{"formula": "Nb2OsPtSn2", "sg": "I-42d, no. 122", "xc": "r²SCAN", "valence-band hole effective mass within the ab plane [m_0]": 0.68, "hole effective mass along the c axis [m_0]": 4.9}